## zinc-blende GaN (space group F4̄3m, no. 216), (110) slab, slab thickness = 9.7 Å
vdW-DF-cx results
remark: doubtful: it includes the strain energy of another functional's geometry
surface energy: 2.1 J/m²

## N2 V1 W1 (space group Imm2, no. 44), (100) slab, slab thickness = 5.6 Å
BLYP results
calculated band gap: 0.0 eV

## I1 Li1 Ni1 O6 (space group P312, no. 149)
PET-MAD-S 1.6 (machine-learned potential) results
volume: 11 Å³ per atom

## diamond cubic Si, (111) slab, 12.6 Å film with H-terminated surfaces
HSE06@PBE results
calculated band gap: 1.6 eV
experimental value: Si (Fd-3m): band gap 1.12 eV (298 K, undoped)

## Co2 Fe3 (space group R3̄m, no. 166), (0001) slab, slab thickness = 8.2 Å
DFT-PBE results
density of states within about 0.2 eV of the Fermi level: 0.850 states/eV per atom
spin polarisation near the Fermi level: -68.10 %
largest spin moment on one atom: 2.626 μB

## Al3 Rh1 (space group P6̄m2, no. 187), (112̄0) slab, slab thickness = 7.3 Å
DFT-PBEsol results
work function: 4.2 eV

## Lu1 Nb1 O4 (space group P2/c, no. 13)
MACE-MPA-0 (machine-learned potential) results
energy of formation: -3.3 eV per atom

## NbSiC2 (space group R3m), (11-20) surface, 8.0 Å film
PET-OMat-S (machine-learned potential) results
surface energy: 1.7 J/m²

## Ga1 Sb1 (space group I4̄m2, no. 119), selenium-for-antimony substitution, +3% biaxial strain in the (001) plane, 1/16 doping
DFT-PBEsol results
remark: doubtful
substitution energy: 0.0 eV

## HfTiO4 (space group Pmc21)
PET-OMAD-S (machine-learned potential) results
volume: 18 Å³ per atom

## Nb1 Si4 W1 (space group C2/m, no. 12), (100) slab, slab thickness = 8.0 Å
SevenNet-l3i5 (machine-learned potential) results
surface energy: 1.6 J/m²

## In1 O3 Sc1 (space group R3̄, no. 148), neutral scandium vacancy defect, 40 atoms per supercell
HSEsol results
calculated widest gap near the Fermi level: 2.620 eV
calculated gap between filled and empty levels: 1.460 eV
net spin moment of the cell: 3 μB
largest spin moment on one atom: 0.639 μB

## Bi1 In1 Se3, neutral indium vacancy defect in a sheet, 20 atoms per supercell
DFT-PBE results
remark: doubtful
net spin moment of the cell: 1.012 μB

## tetragonal BaPbO₃ (space group I4/mcm, no. 140)
mBJ results
calculated band gap: 0.3 eV

## Sb1 Sc1 Se1 Te2 (space group R3m, no. 160), sheet, layer count 1
rev-vdW-DF2 results
remark: doubtful
electron affinity: 4.9 eV

## Ba2 Hf2 O9 Sr1 Ti1 (space group Cmmm, no. 65)
DFT (r2SCAN) results
remark: doubtful: the result may have an error that comes from the set-up or the analysis
mean electron mass: 1.08 electron masses

## Au2CuSn (space group P4mm), (110) surface, 7.5 Å film
DFT-PBE results
density of states within about 0.2 eV of the Fermi level: 0.350 states/eV per atom

## ordered Ge₁.₅Si₁.₅N₄ (space group Imm2, no. 44), aluminum-for-germanium substitution (4-fold site), substitution level 1/6
PET-OMat-S+D3(BJ) (machine-learned potential) results
substitution energy: -1.1 eV

## Zr5CN4 (space group C2/m), neutral N vacancy (site 2 of 2), 30-atom cell, from the pure elements
SevenNet-0 (machine-learned potential) results
defect formation energy: 3.2 eV

## Hf3ZrN4 (space group Cm), neutral Hf-on-Zr antisite, 40-atom cell
DFT-PBE results
density of states within about 0.4 eV of the Fermi level: 0.250 states/eV per atom

## gaspéite (NiCO₃)
DFT-PBE results
remark: not the ground state
net moment: 0.4 μB per atom

## Mo1 S1 Se1 (space group Cm, no. 8), sheet, layer count 1
rev-vdW-DF2 results
electron affinity: 4.2 eV

## C2 Hf5 N3 (space group R3̄m, no. 166)
PET-MAD-S 1.6 (machine-learned potential) results
shear modulus (Hill average): 154.6 GPa
Young's modulus (Hill average): 375.6 GPa
elastic constant C11: 418.7 GPa
elastic constant C12: 108.4 GPa
elastic constant C13: 133.8 GPa
elastic constant C33: 383.1 GPa

## ordered HfS₀.₅Se₁.₅ (space group Pm, no. 6), sheet, layer count 1
PET-MAD-S 1.6+D3(BJ) (machine-learned potential) results
cleavage energy: 0.3 J/m²

## Bi2 Mg1 O6 (space group Pmn2₁, no. 31)
DFT-PBEsol results
bulk modulus: 92 GPa

## P1 Ta1 (space group I4₁md, no. 109), (110) slab, slab thickness = 8.3 Å
DFT-PBEsol results
remark: doubtful: it includes the strain energy of another functional's geometry
surface energy: 2.6 J/m²

## 1T-TiSSe (space group P3m1, no. 156), sheet, 3L
DFT-PBEsol results
work function: 5.6 eV

## Ba1 Cl2 F2 Sr1 (space group Imma, no. 74), (110) slab, slab thickness = 4.3 Å
revTPSS results
remark: doubtful: it includes the strain energy of another functional's geometry
surface energy: 0.3 J/m²

## C1 Hf1 Mo1 N1 (space group P3m1, no. 156), neutral hafnium antisite on the molybdenum site, 36 atoms per supercell
DFT (LDA) results
density of states within about 0.4 eV of the Fermi level: 0.404 states/eV per atom

## Lu2PBi (space group R-3m)
MACE-MPA-0 (machine-learned potential) results
shear modulus (Hill average): 38.01 GPa
Young's modulus (Hill average): 96.67 GPa
elastic constant C11: 107.5 GPa
elastic constant C12: 34.18 GPa
elastic constant C13: 62.59 GPa
elastic constant C33: 109.8 GPa

## ordered In₀.₄Ga₀.₆As (space group R3m, no. 160), (112̄0) slab, slab thickness = 8.2 Å
DFT-PBEsol results
mean distance to the nearest neighbour: 2.492 Å
distance between the film's outermost nuclei: 7.178 Å
shortest distance between two atoms: 2.426 Å

## alpha-BeO, neutral fluorine interstitial, 36 atoms per supercell
DFT-PBEsol results
net spin moment of the cell: 1 μB
largest spin moment on one atom: 0.440 μB